Computed values

Q: What does DFT (PBEsol) give for H substituting for O (next to 2 Ca and 4 Sr) in Sr3CaO4 in Pm-3m (1 in 16)?
A: The calculated largest energy gap near the Fermi level is 3.179 eV and the calculated energy gap between occupied and unoccupied states is 0.000 eV.

Q: What does HSE06 hybrid DFT give for Fe6In2Sn3Pb in Imm2 (remark: not the ground state)?
A: The calculated E_gap is 0.0 eV.